DFT results

HSE06 ΔSCF on r2SCAN+rVV10 geometries gives a surface O atom (bonded to Si, and to Hf of the adsorbate; accepting an H bond from O; 0.4 Å above the adsorbate-free surface's top heavy atom) beside reacted HfCp(NMe2)3 (turned into C11H25HfN3 (with H2 from the slab, on O)) on silanol-terminated α-quartz SiO2(0001) slab (geminal SiOH: 9.7 nm⁻²) (adsorbed at a surface density of 0.70 × 10¹⁴ per cm²) (remark: its lab check passed, but had no case like this; other products may be lower) an O 1s BE (vs. E_vac of the adsorbate-free surface, one-point calibration to experiment) of 536.50 eV and a ΔE_B(O 1s) relative to the substrate line of -1.49 eV.
HSE06 ΔSCF on r2SCAN+rVV10 geometries predicts that a surface O atom (bonded to 3 Al, and to W of the adsorbate; 0.1 Å below the adsorbate-free surface's top heavy atom) beside intact adsorbed W(NtBu)2(NMe2)2 on bare α-Al2O3(0001) (coverage 0.73 per nm²) (remark: its lab check passed, but had no case like this) has an O 1s BE (vs. E_vac of the adsorbate-free surface, one-point calibration to experiment) of 535.21 eV and a ΔE_B(O 1s) relative to the substrate line of -0.03 eV.
HSE06 ΔSCF on r2SCAN+rVV10 geometries gives a surface O atom (bonded to H and Hf, and to Hf of the adsorbate; donating an H bond to I; 0.1 Å above the adsorbate-free surface's top heavy atom) beside reacted HfI4 (split into HfI3 (on Hf and O) and I (on Hf)) on hydroxylated monoclinic HfO2(-111), with 2.3 terminal OH and 2.3 bridging OH per nm² (coverage 0.76 per nm²) (remark: its lab check passed, but had no case like this; other products may be lower) an O 1s BE (vs. E_vac of the adsorbate-free surface, one-point calibration to experiment) of 536.52 eV and a ΔE_B(O 1s) relative to the substrate line of 1.32 eV.